amorphous Ga-Zn-O with Ga:Zn = 1:1, Ga atom (bonded to 3 O and 1 H; to 4 O without the defect; 1.73 Å from the defect) at an O vacancy holding one H (charge +1; as H on metal; the missing O was bonded to 3 Ga; nearest metals Ga at 1.7 Å, Ga at 2.0 Å, Ga at 2.7 Å, Zn at 3.2 Å and Zn at 3.2 Å) / r2SCAN (remark: such values missed their lab check; a learned potential made the glass) / NQCC C_Q for Ga-71 24.8 MHz / η_Q 0.27
O vacancy near the interface in HfO2/SiO2/Si(110), 4.8 Å into the amorphous HfO2 from interface 2, the first interface of SiO2 with HfO2, at a site bonded to 3 Hf / HSE06 (remark: one site in one model; this method missed its lab check) / isotropic Hf-177 hyperfine coupling constant of the atom with the largest spin density, charge state +1 458.6 MHz
the reaction IrF6(g) + 5/2 SiH3Cl(g) → IrSi(s) + 3/2 SiF4(g) + 5/2 H2(g) + 5/2 HCl(g) / ωB97M(2) with measured sublimation enthalpies and rev-vdW-DF2's formation energy of the solid (remark: the same calculation in ωB97M-V missed its lab check) / Δ_rH(298 K) -14.71 eV
glassy InGaZnO4, In atom (bonded to 5 O; to 4 O without the defect; 3.04 Å from the defect) at an O vacancy (charge +2; the missing O was bonded to 2 In and 1 Ga; nearest metals In at 2.3 Å, Ga at 2.9 Å, In at 3.0 Å, Ga at 3.7 Å and Ga at 3.8 Å) / LAK on r2SCAN geometries (remark: such values missed their lab check, which had only other elements; a learned potential made the glass) / ¹¹⁵In C_Q 246 MHz
tetragonal tin monophosphide (space group I4mm) / r2SCAN + Boltzmann transport (remark: this method missed its lab check) / phonon-limited electrical resistivity along a at 295 K 5.99 μΩ-cm / electrical resistivity due to phonon scattering at 295 K, current along c 47.1 μΩ-cm / direction-averaged phonon-limited resistivity at 295 K 8.45 μΩ-cm
gaseous TiMeCl, name: chloro(methyl)titanium / r2SCAN-D4//ωB97X-D3(BJ) (remark: not checked against measurements; a ground state's spin is unsure) / adiabatic electron affinity (AEA) 0.77 eV / anion VDE 0.88 eV
self-adatom on the (331) surface of face-centered cubic copper, ideal cut / r2SCAN (remark: not checked against measurements) / formation energy relative to the bulk 0.34 eV
zinc-blende AlAs (space group F-43m), C on Al's site, charge -1, no free-carrier scattering, 1e20 defects/cm³ / HSE06 (partly with r2SCAN force constants) + T-matrix and Boltzmann transport (remark: the same calculation in r2SCAN missed its lab check on dopants that give free carriers; the defect's scattering is probably a little low; from a small supercell, whose images affect the defect strongly; the force constants are rough) / lattice thermal conductivity at 300 K with a boundary scattering length of 20 nm 7.52 W/mK / lattice thermal conductivity at 300 K with a boundary scattering length of 100 nm 16.3 W/mK / lattice thermal conductivity at 300 K with a boundary scattering length of 1000 nm 28.6 W/mK
cubic Y2O3 (space group Ia-3), vacancy of O, charge -1, spin 1/2, about C1 symmetry, nucleus: Y with 6 O at 2.24 to 2.38 Å, 3.9 Å from the atom with the most spin / PBEsol on HSE06 geometries (remark: hardly checked against measurements for such a metal; the orbital term is left out, and may be large; the isotropic part lacks core polarization) / ⁸⁹Y Fermi contact coupling a_iso -9.41 MHz / axial component b of the ⁸⁹Y hyperfine tensor (where A∥ = a + 2b) -1.58 MHz
low-cristobalite SiO2(101) with 4.9 single silanol groups per square nanometre, reaction O-Hf(MeCp)2(OMe)* + H2S → O-Hf(MeCp)2(SH)* + MeOH (co-reactant's ligand exchange; following O-H* + Hf(MeCp)2Me(OMe) → O-Hf(MeCp)2(OMe)* + CH4; the grafted Hf is bonded to one O of the surface), 1.63 nm² cell / transition-state theory on HSE06-D3(BJ)//r2SCAN+rVV10 (remark: r2SCAN+rVV10 missed its lab check on barriers; a higher saddle may lie on the way) / lg(k/s⁻¹), adsorbed state → TS, at 300 °C 2.5 / lg(k/s⁻¹), adsorbed state → TS, at 400 °C 3.9
reaction CF3Br(g) → CF3(g) + Br(g) / CCSD(T)//ωB97X-D3(BJ) (remark: not checked against measurements) / bond dissociation energy at 0 K 2.96 eV
gas-phase reaction SiHF3 → SiF2 + HF / rev-vdW-DF2//PBE0-D3(BJ) (remark: the same calculation in ωB97M-V missed its lab check on main-group barriers) / activation enthalpy at 298 K (one step) 318.9 kJ mol⁻¹
Al/Rh-terminated RhAl(110) with one Al atom 4.3 Å below the surface replaced by Ag / RPBE on rescaled rev-vdW-DF2 geometries (remark: the same calculation in rev-vdW-DF2 missed its lab check on pure metals) / substitution energy E_sub (Ag on the Al site, elemental solid reference states) 2.75 eV
the gas-phase dissociative electron attachment e⁻ + Co(CO)(NO)(OH2) → Co(CO)(OH2) + NO⁻ / ωB97M-V//ωB97X-D3(BJ) (remark: not checked against measurements; spin-contaminated) / 0 K thermochemical limit for the reaction 1.46 eV
reaction AlH(Cp)* → AlH* + (Cp)* on Al/Sc-terminated Al3Sc(111) / RPBE//rev-vdW-DF2 (remark: this method puts whole depositions too far uphill) / reaction energy at infinite separation of the adsorbed species -0.09 eV
cation-codoped polar orthorhombic ZrO2 containing Ga (3.12% of cation sites) and Ta (3.12% of cation sites), stress-free, one quasi-random Zr30GaTaO64 cell, uniform polarization reversal through the tetragonal structure / r2SCAN+rVV10 / V/N_cation at the transition state 33.88 Å³ / calculated bandgap energy (at the transition state) 4.33 eV
bare Mo(110), reaction MoCl5 → MoCl4* + Cl* at a full inhibitor layer of acetic acid (bound by AcOH → C2H3O* + O* + ½ H2; 3.9 per nm²), 1.54 nm² cell, gas at 10 Pa / transition-state theory on optB88-vdW//r2SCAN+rVV10 (remark: not checked against measurements; from a constrained structure, not a true saddle; with estimated vibrations) / log₁₀ of the net reaction rate per surface site (s⁻¹) at 250 °C, side reactions ignored 4.1 / log₁₀ of the net reaction rate per surface site (s⁻¹) at 400 °C, side reactions ignored 4.1 / log₁₀ of the net reaction rate per surface site (s⁻¹) at 550 °C, side reactions ignored 2.6
Hf(OtBu)4 adsorbed on 4H-SiC(0001), with one OH on each top Si atom, coverage 0.56 per nm², intact / r2SCAN+rVV10 (remark: an idealized termination) / Q_Bader(adsorbate), net 0.03 e / adsorption-induced vacuum level shift -0.03 eV
amorphous HfO2 with 6.7×10¹⁴ OH/cm², reaction O-H* + Ru(EtCp)2 → O-Ru(EtCp)* + EtCpH (Ru(EtCp)2 = bis(ethylcyclopentadienyl)ruthenium) at a full inhibitor layer of butanethiol (bound by BuSH + OH* → C4H9S* + H2O; 3.3 per nm²), 1.19 nm² cell, gas at 10 Pa / transition-state theory on HSE06-D3(BJ)//r2SCAN+rVV10 (remark: not checked against measurements; from a constrained structure, not a true saddle; one patch of a glass that a learned potential made; the separated products may be too high; with estimated vibrations) / log₁₀ of the net reaction rate per surface site (s⁻¹) at 150 °C, side reactions ignored -15.1 / log₁₀ of the net reaction rate per surface site (s⁻¹) at 250 °C, side reactions ignored -12.5 / log₁₀ of the net reaction rate per surface site (s⁻¹) at 350 °C, side reactions ignored -10.8
amorphous In-Ga-Zn oxide (In:Ga:Zn = 4:1:1), Ga atom (bonded to 4 O; to 5 O without the defect; 3.73 Å from the defect) at an O vacancy (charge 0; the missing O was bonded to 3 In and 1 Zn; nearest metals In at 1.9 Å, In at 2.0 Å, In at 2.4 Å, Zn at 2.7 Å and Ga at 3.6 Å) / r2SCAN (remark: such values missed their lab check; a learned potential made the glass; it may ionize in a larger cell) / NQCC C_Q for Ga-71 -21.3 MHz / η_Q 0.50
H_i in a-In-Ga-Zn-O (In:Ga:Zn = 4:2:3), 168-atom sample no. 3 / HSE06 (relaxed in HSE06) (remark: a learned potential made the glass; the activation energy is too high, to judge by measurements; corrected for the glass's own relaxation) / percolation barrier for migration, referenced to the deepest site, charge +1 1.43 eV
gas-phase reaction TeH(NEt2) → TeH + NEt2 / PBE0-D3(BJ) / reactant Te-N distance to the leaving group 2.016 Å / total Wiberg-Mayer bond order to the leaving ligand 0.92 / relaxed stretching force constant of the bond being broken 250 N/m / net Bader charge on the leaving group in the reactant -0.41 e / D_e to unrelaxed fragments 206 kJ mol⁻¹
In-Ga-Zn oxide (amorphous, 1:3:6 metal atomic ratio), H atom (of a hydroxyl; nearest O at 0.979 and 1.92 Å; its O has Zn at 1.94 Å (which has 4 O), Zn at 2.07 Å (3 O), Ga at 2.34 Å (5 O)) at interstitial H (charge -1; as a hydroxyl; nearest metals Zn at 2.4 Å, Zn at 2.5 Å, Ga at 2.8 Å, Ga at 2.9 Å and Zn at 2.9 Å) / LAK on r2SCAN geometries (remark: such values missed their lab check, which had only other elements; a learned potential made the glass; it may ionize in a larger cell; metals trap two of the electrons, and in HSE06 such forms are almost never as stable as charge +1) / quadrupolar coupling C_Q(²H) 0.253 MHz / η_Q 0.05
the aqueous cleavage of the In-O bond of In(OH)2(H2O)-OZn(OH)(H2O)2 (a cluster model of an oxide of In, Ga, Zn or Sn, such as IGZO or ITO) by HF with H3O⁺, 3 further explicit waters, etchant at 1 mol/L, its parts already together, a path on which the metal first binds the new group / ωB97M-V/C-PCM//B3LYP-D4 (remark: this method missed its lab check; the metal has fewer neighbors than in many solids, so may react far more easily than its film; the metal may hold too few waters; ωB97M-V's barriers on metals are below measured ones; forms with a further bridge, which can be much lower, were left out) / Gibbs free energy barrier at 25 °C (largest rise from the reactants or any preceding minimum) 53.3 kJ mol⁻¹ / common logarithm of the transition-state theory (TST) rate per bond per second with 1 molar pre-associated etchant at 25 °C 3.5
wurtzite AlN co-doped with Zn (16.7% of cation sites) and Zr (16.7% of cation sites), (0001) film at -3% biaxial strain, one quasi-random Al32Zn8Zr8N48 cell / LDA (remark: not checked against measurements) / lattice parameter a 3.104 Å / lattice constant c 5.152 Å
wurtzite gallium mononitride, F_N-P_N pair, charge 0, atom: F with 3 Ga at 1.91 to 2.46 Å, part of the defect / PBEsol ΔSCF on r2SCAN geometries (remark: such values missed their lab check, which had only other elements) / F 1s core-level shift with respect to F_N in the +2 charge state -1.66 eV
OSG (SiCOH) with one methyl group per three Si atoms (modeled as Si30C10O55H30), one CO molecule, at one cell's bottleneck, centred 1.78 Å from the nearest atom of the undisturbed glass, closest contact O to H 2.46 Å / transition-state theory on r2SCAN+rVV10 (remark: not checked against measurements; the glass is a bond-switching model; the gas only turns or shifts at the saddle; the top is approximate, as no saddle converged; uncertain by an order of magnitude or more; a real film may be far more permeable) / log10(P in mol/m/s/Pa) for the given cell, dilute-gas regime, 25 °C -15.1 / log10(P in mol/m/s/Pa) for the given cell, dilute-gas regime, 200 °C -14.7 / log10(P in mol/m/s/Pa) for the given cell, dilute-gas regime, 400 °C -14.5
SiH3CH3 on (010)-oriented ScSi with a mixed Sc/Si terminating layer (crystal axes chosen so that c < a < b) / optB88-vdW//rev-vdW-DF2 (remark: the same calculation in rev-vdW-DF2 missed its lab check) / E_ad (negative = bound) -1.13 eV / ΔE_f (vs. CH4(g), SiH4(g), H2(g)) -0.89 eV
electron-attachment-induced cleavage of vapor-phase MoOF into neutral MoF and the atomic oxygen anion / PBE0-D3(BJ)//ωB97X-D3(BJ) (remark: not checked against measurements) / 0 K thermochemical limit for the reaction 4.86 eV
AbA BcB CaC van der Waals homostructure of 3 WS2 layers, sites lettered from the bottom, anions in capitals, doped by two symmetric gates, carriers at 300 K, atoms held fixed / LDA (remark: not checked against measurements) / fraction of the 2DHG in layer 1 from the bottom at sheet density p_s = 3×10¹³ cm⁻² 0.17 / fraction of the 2DHG in layer 2 from the bottom at sheet density p_s = 3×10¹³ cm⁻² 0.53 / fraction of the 2DHG in layer 3 from the bottom at sheet density p_s = 3×10¹³ cm⁻² 0.30 / fraction of the 2DHG in layer 1 from the bottom at sheet density p_s = 1×10¹³ cm⁻² 0.16 / fraction of the 2DHG in layer 2 from the bottom at sheet density p_s = 1×10¹³ cm⁻² 0.56 / fraction of the 2DHG in layer 3 from the bottom at sheet density p_s = 1×10¹³ cm⁻² 0.29
Cl substituting for Si at the Σ9 (221)[1-10] symmetric tilt grain boundary in fluorite CoSi2, 0.79 solute atoms per nm² / PBEsol (remark: not checked against measurements) / segregation energy at the most favourable site relative to the corresponding bulk CoSi2 site, negative if bound -0.92 eV
Si2Cl6 over Ru(0001) partly covered by a (2×2) O adlayer of one-quarter monolayer in hcp threefold hollows, coverage 0.99 per nm², intact / r2SCAN+rVV10 (remark: not checked against measurements; at best metastable, as a reacted form is lower in r2SCAN+rVV10) / energy of adsorption, negative when adsorption is favorable -1.96 eV